First-principles data

Q: What does DFT (PBEsol) give for Pd substituting for Ag in AgAl7 [Fm-3m] (1 in 4)?
A: The DOS within ~0.4 eV of EF is 0.375 states/eV per atom.